DFT results

We ran RPBE on r2SCAN+rVV10 geometries on a short-circuited Ru(0001)/Hf0.5Zr0.5O2(001)/Ru(0001) capacitor with a polar Pca2_1 film (cation-ordered monodomain film of 8 cation layers, hcp Ru electrodes strained to the film lattice, sharp interfaces, P relative to cubic fluorite) (remark: the same calculation in HSE06 missed its lab check; the electrode is strained by up to 5.9%) and found that its electron injection barrier at the electrode from which the polarization points away is 1.92 eV, its electron Schottky barrier height with polarization pointing toward the interface is 2.11 eV, its hole Schottky barrier height with polarization pointing away from the interface is 2.25 eV and its p-type SBH (polarization into the interface) is 2.05 eV. We ran RPBE on r2SCAN+rVV10 geometries on a short-circuited W(110)/HfO2(001)/W(110) capacitor with a monoclinic (P21/c) film (8 cation planes thick, clamped to the polar phase's lattice, twofold axis a along the polar phase's long axis, bcc W strained to fit the film, abrupt single-domain model) (remark: the same calculation in HSE06 missed its lab check) and found that its electron barrier height averaged over both interfaces is 1.19 eV and its E_F − E_VBM (mean of both interfaces) is 3.00 eV. We ran PBEsol on r2SCAN+rVV10 geometries on a shorted capacitor of polar (Pca21) Hf0.5Zr0.5O2 (001) between W(110) electrodes (8 cation planes thick, ordered alloy, bcc W strained to fit the film, abrupt single-domain model, polarization counted from cubic fluorite, with Ta in place of all the outermost cations and 1/2 O added for each outermost cation at its top interface, polarized toward the top interface) (remark: the same calculation in HSE06 missed its lab check) and found that its electron injection barrier at the electrode from which the polarization points away is 1.31 eV, its electron Schottky barrier height with polarization pointing toward the interface is 1.00 eV, its hole Schottky barrier height with polarization pointing away from the interface is 2.73 eV and its p-type SBH (polarization into the interface) is 3.04 eV. We ran PBEsol with a finer k-mesh on r2SCAN+rVV10 geometries on a wurtzite Al0.67Sc0.33N(0001) capacitor with Hf(0001) electrodes under short-circuit boundary conditions (monodomain film with 8 cation planes, chemically ordered with the minority cation in zigzag chains, lattice mismatch taken up by straining the hcp Hf) (remark: the same calculation in HSE06 missed its lab check; an interface reacted; a band edge is near the Fermi level in r2SCAN+rVV10, so carriers may spill into the film) and found that its electron injection barrier at the electrode from which the polarization points away is -0.01 eV, its electron Schottky barrier height with polarization pointing toward the interface is 0.64 eV, its hole Schottky barrier height with polarization pointing away from the interface is 2.72 eV and its p-type SBH (polarization into the interface) is 2.06 eV. We ran PBEsol on r2SCAN+rVV10 geometries on a wurtzite-phase GaN(0001) film with top and bottom NiAl(110) electrodes shorted together (8 cation layers thick, CsCl-type NiAl strained to match the film, abrupt interfaces, single domain) (remark: the same calculation in HSE06 missed its lab check; a band edge is near the Fermi level in r2SCAN+rVV10, so carriers may spill into the film; in GaN, electron barriers came out too high and hole barriers too low) and found that its electron injection barrier at the electrode from which the polarization points away is 0.11 eV, its electron Schottky barrier height with polarization pointing toward the interface is 0.87 eV, its hole Schottky barrier height with polarization pointing away from the interface is 1.79 eV and its p-type SBH (polarization into the interface) is 1.03 eV. When a wurtzite Al0.67Sc0.33N(0001) thin-film capacitor with its top and bottom Pt(111) electrodes shorted together (12 cation layers thick, ordered alloy with minority cations in zigzag chains, fcc Pt strained to match the film, abrupt interfaces, single domain) is calculated with HSE06 band edges on the r2SCAN+rVV10 line-up (remark: this method missed its lab check), the electron injection barrier at the electrode from which the polarization points away is 2.20 eV, the electron Schottky barrier height with polarization pointing toward the interface is 2.53 eV, the hole Schottky barrier height with polarization pointing away from the interface is 2.04 eV and the p-type SBH (polarization into the interface) is 1.71 eV. When an MFM capacitor of tetragonal (P4mm) PbTiO3 (001) with its Rh-terminated RhAl(001) top and bottom electrodes shorted (17 cation-containing layers, PbO facing the electrodes, RhAl of CsCl type strained into registry with the film, atomically abrupt, monodomain) is calculated with r2SCAN+rVV10 (remark: the same calculation in HSE06 missed its lab check; the electrode is strained by up to 7.8%), the electron injection barrier at the electrode from which the polarization points away is 0.88 eV, the electron Schottky barrier height with polarization pointing toward the interface is 0.63 eV, the hole Schottky barrier height with polarization pointing away from the interface is 1.16 eV and the p-type SBH (polarization into the interface) is 1.41 eV. We ran spin-polarized r2SCAN+rVV10 on geometries relaxed without spin on a zero-bias junction of FE Hf0.5Zr0.5O2(001) (Pca2_1) with Mo-terminated MoN(0001) on both sides (8-cation-layer film, cation-ordered, MoN electrodes (NiAs structure) strained to the film's lattice, monodomain, sharp interfaces, polarization referenced to the cubic fluorite phase) (remark: the same calculation in HSE06 missed its lab check; the electrode is strained by up to 8.1%) and found that its electron injection barrier at the electrode from which the polarization points away is 1.36 eV, its electron Schottky barrier height with polarization pointing toward the interface is 2.03 eV, its hole Schottky barrier height with polarization pointing away from the interface is 3.26 eV and its p-type SBH (polarization into the interface) is 2.59 eV. When a wurtzite Al0.75Sc0.25N(0001) capacitor with Hf(0001) electrodes under short-circuit boundary conditions (monodomain film with 8 cation planes, chemically ordered with the minority cation in zigzag chains, lattice mismatch taken up by straining the hcp Hf) is calculated with spin-polarized r2SCAN+rVV10 on geometries relaxed without spin (remark: the same calculation in HSE06 missed its lab check; an interface reacted), the electron injection barrier at the electrode from which the polarization points away is 1.03 eV, the electron Schottky barrier height with polarization pointing toward the interface is 1.83 eV, the hole Schottky barrier height with polarization pointing away from the interface is 3.14 eV and the p-type SBH (polarization into the interface) is 2.33 eV. We ran PBEsol on r2SCAN+rVV10 geometries on a zero-bias junction of FE Hf0.5Zr0.5O2(001) (Pca2_1) with O-terminated RuO2(100) on both sides (8 cation planes thick, ordered alloy, rutile RuO2 strained to fit the film, abrupt single-domain model, polarization counted from cubic fluorite) (remark: the same calculation in HSE06 missed its lab check; sensitive to spin; the film became distorted at an interface) and found that its electron injection barrier at the electrode from which the polarization points away is 3.22 eV, its electron Schottky barrier height with polarization pointing toward the interface is 1.77 eV, its hole Schottky barrier height with polarization pointing away from the interface is 0.79 eV and its p-type SBH (polarization into the interface) is 2.25 eV. When a shorted capacitor of wurtzite AlN (0001) between IrO2-ended SrIrO3(001) electrodes (8 cation planes thick, cubic perovskite SrIrO3 strained to fit the film, single domain) is calculated with r2SCAN+rVV10 (remark: the same calculation in HSE06 missed its lab check; an electrode reconstructed; an interface reacted), the electron injection barrier at the electrode from which the polarization points away is 3.43 eV, the electron Schottky barrier height with polarization pointing toward the interface is 2.94 eV, the hole Schottky barrier height with polarization pointing away from the interface is 1.49 eV and the p-type SBH (polarization into the interface) is 1.98 eV. When a zero-bias junction of w-AlN(0001) with Ti-terminated TiN(111) on both sides (6 cation layers thick, rock-salt TiN strained to match the film, abrupt interfaces, single domain) is calculated with HSE06 band edges on the r2SCAN+rVV10 line-up (remark: this method missed its lab check; the film is so thin that its interfaces distort its middle; sensitive to spin), the electron injection barrier at the electrode from which the polarization points away is 2.23 eV, the electron Schottky barrier height with polarization pointing toward the interface is 2.54 eV, the hole Schottky barrier height with polarization pointing away from the interface is 3.45 eV and the p-type SBH (polarization into the interface) is 3.14 eV.